Compound, Space group, Case, Functional, Remark, Result
pyridine adsorbed on bare amorphous HfO2, -, "intact molecule, surface coverage 0.84 nm^-2", RPBE-D3//r2SCAN+rVV10, "not checked against measurements; one small patch, and a learned potential made the glass", "electronic adsorption energy ΔE_ads, exothermic negative -1.58 eV"
β-Si3N4(0001) with 6.0 NH2 and 6.0 NH per nm², -, "reaction N-AlMeCl* + N2H4 → N-AlCl(NHNH2)* + CH4 (co-reactant's ligand exchange; following N-H* + AlMe2Cl → N-AlMeCl* + CH4; the grafted Al is bonded to one N and two NH2 of the surface), 1.50 nm² cell", r2SCAN+rVV10, this method missed its lab check on barriers, "forward barrier from the adsorbed state 1.35 eV; transition-state energy relative to the separated reactants 0.76 eV; E_a,rev (from adsorbed products) 1.67 eV"
interstitial O atom in the vicinity of the a-Al2O3/a-InGa3Zn2O8 interface, -, "charge-dependent bonding (+1: 1 Al + 1 O, -2: 4 Al), 3.6 Å within a-Al2O3 from interface 1", HSE, one site in one model; a metastable level; this method missed its lab check; includes rebonding, "offset ΔQ of the potential energy minima in the configuration coordinate diagram, -1/-2 10.7 amu^½ Å"
wurtzite aluminum nitride, -, "chromium at the aluminum position, charge +1, spin 1, about C3v symmetry, nucleus: Cr with 4 N at 1.86 to 1.89 Å, part of the defect and with the most spin", r2SCAN on HSE06 geometries, -, N↑ − N↓ in the atom's Voronoi cell 1.931 electrons
reaction Si3H8* → SiH3SiH2* + SiH3* on Si-terminated IrSi(011) (axes b < a < c) precovered with 7.6 Si per nm², -, supercell area of 1.57 nm², r2SCAN+rVV10//rev-vdW-DF2, not checked against measurements, reaction energy with each species adsorbed separately -1.40 eV
Ni2Al3, "P-3m1, no. 164", "iridium diffusion via vacancies, occupying the Ni lattice site, associated with a missing Ni atom", r²SCAN, this method missed its lab check, activation energy for diffusion with a frozen-in vacancy concentration 3.09 eV
bare Cu(111), -, "C atom (bonded to 2 H, N and C; one of 4 alike) of intact adsorbed SiH2(NEt2)2, coverage 0.67 per nm²", PBEsol ΔSCF on r2SCAN+rVV10 geometries, not checked against measurements, "core-level C 1s binding-energy shift (relative to C bonded to 2 H, N and C in gaseous SiH2(NEt2)2, after adding the adsorbate-free surface's work function) -0.41 eV"
the reaction Me-amd* → CH3NC(CH3)NCH2* + H* on Co(0001), -, "Me-amd: N,N'-dimethylacetamidinate", rev-vdW-DF2, -, "C-H separation at the saddle point for the dissociating bond 1.53 Å; ν‡ (magnitude of the imaginary frequency, fixed slab) 974 1/cm; q_ads(TS), net Bader charge -0.63 e; zero-point energy contribution to the forward activation barrier -0.17 eV"
bare Ru(0001), -, "C atom (bonded to O and Co, and to 3 Ru of the surface; one of 4 alike) of intact adsorbed dicobalt hexacarbonyl tert-butylacetylene, coverage 0.63 per nm²", PBEsol ΔSCF on r2SCAN+rVV10 geometries, "not checked against measurements; partly dissociated, with a bond stretched by over 18%", "core-level C 1s binding-energy shift (relative to C bonded to O and Co in gaseous CCTBA, a mean over 6 such atoms, after adding the adsorbate-free surface's work function) -2.61 eV"
Au, Fm-3m, Ir on Au's site at the coherent twin boundary on (111), r2SCAN (VASP), -, "net atomic charge of Ir from Bader analysis, site nearest the fault plane 0.0 e; distance from Ir on the site closest to the fault plane to its nearest Au neighbor 2.881 Å; Ir off-site displacement (site nearest the fault plane) 0.00 Å; iridium Bader net charge away from the fault (bulk-like site) 0.0 e; distance from Ir to its nearest Au neighbor in the bulk-like region far from the fault 2.873 Å; off-center displacement of Ir far from the fault 0.00 Å"
amorphous phase of In-Ga-Zn-O with 1:4:1 cation stoichiometry, -, "O atom (neighbours Ga at 1.88 Å (which has 4 O), Ga at 1.92 Å (4 O), Ga at 1.95 Å (5 O); 2.45 Å from the defect) at an O vacancy holding one H (charge -1; as H on metal; the missing O was bonded to 2 Ga and 1 Zn; nearest metals Ga at 1.3 Å, Ga at 1.7 Å, Zn at 2.1 Å, Ga at 3.0 Å and Ga at 3.5 Å)", r²SCAN, "not checked against measurements; a learned potential made the glass; metals trap two of the electrons, and in HSE06 such forms are almost never as stable as charge +1; without the cell's charged background, about 0.2 eV higher per unit of positive charge; with the core hole its sign may differ", initial-state oxygen 1s core-electron binding energy minus its mean value in the film without defects 0.61 eV; initial-state O 1s core-level binding energy shift relative to the same atom in the defect-free structure 0.77 eV
dissociation of adsorbed CH3OH into adsorbed CH2OH and H on Rh(100), -, -, harmonic transition-state theory on r2SCAN+rVV10//rev-vdW-DF2, the same calculation in rev-vdW-DF2 missed its lab check on barriers, log10(k_f/s⁻¹) at 200 °C 8.6; log10(k_f/s⁻¹) at 300 °C 9.1; log10(k_f/s⁻¹) at 400 °C 9.5; base-10 logarithm of the per-site reverse rate constant in s⁻¹ at 300 °C and unit coverages 5.9; base-10 logarithm of the reactive sticking coefficient at 300 °C -0.2